First-principles data

Q: What does PW6B95-D3(BJ)//ωB97X-D3(BJ) give for the product complex of the gas-phase protolysis Ir(MeCp)(chd) + HI → Ir(chd)I + MeCpH (singlet; MeCpH: 1-methylcyclopentadiene, chd: 1,3-cyclohexadiene) (remark: not checked against measurements)?
A: The relative enthalpy at 298 K (vs. separated reactants) is -55.8 kJ/mol.

Q: What does ωB97M-V//ωB97X-D3(BJ) give for the pre-reactive complex of the abstraction ScCl$_3$ + CH$_3$ → ScCl$_2$ + CH$_3$Cl in the gas phase (calculated as a doublet) (remark: not checked against measurements)?
A: The relative enthalpy at 298 K (vs. separated reactants) is -52.0 kJ/mol.

Task: estimate the r2SCAN-D4//ωB97X-D3(BJ) result for the complex formed between HfCl$_4$ and Si(CH$_3$)(OSiH$_3$)$_3$ in the gas phase before they react to yield Hf(CH$_3$)Cl$_3$ and SiCl(OSiH$_3$)$_3$ (singlet; second reactant: a molecular model of a methyl; surface modeled: a low-k organosilicate) (remark: not checked against measurements).
Answer: relative enthalpy at 298 K (vs. separated reactants) -42.6 kJ/mol

Q: What does ωB97M-V//ωB97X-D3(BJ) give for the reactant complex of the gas-phase ligand exchange Ir(C2H4)2Cp + AlCl3 → Ir(C2H4)2Cl + AlCpCl2 (in the singlet electronic state) (remark: not checked against measurements)?
A: The relative enthalpy at 298 K (vs. separated reactants) is -132.8 kJ/mol.